Computed values

Crystal & Symmetry & Theory & Remark & Excess enthalpy over a mechanical mixture of Imm2 Pb$_4$Hf$_2$Sb$_2$O$_{13}$ and Imm2 Pb$_4$Sn$_2$Sb$_2$O$_{13}$ [meV/atom] \\
\hline
Pb$_4$HfSnSb$_2$O$_{13}$ & Cm & DFT (LDA) & doubtful: it includes the strain energy of another functional's geometry & 1.090 \\